DFT results

| Compound | Symmetry | Case | Theory | Remark | mh* (harmonic average over directions) [m_0] |
|---|---|---|---|---|---|
| SnSiC2 | P3m1 | - | PBEsol | - | 0.439 |
| hexagonal ordered W₀.₅Mo₀.₅Se₂ | P6̄m2, hexagonal | -1% biaxial strain in the (0001) plane | LDA | - | 0.922 |
| tetragonal Sr₂AlNbO₆ | I4/m, tetragonal | - | revTPSS | doubtful | 1.137 |
| KLaSn2O6 | P4/mmm | -3% uniaxial strain along [001] | PBE+D3(BJ) | doubtful | 1.716 |